Computed values

- ThFe3Al2 (Cmmm): r2SCAN meta-GGA lowest antisite pair formation energy 0.25 eV
- Au3TaTe4 (P-43m), neutral Au vacancy: r²SCAN+rVV10 vacancy-induced Δμ_tot 0.00 μB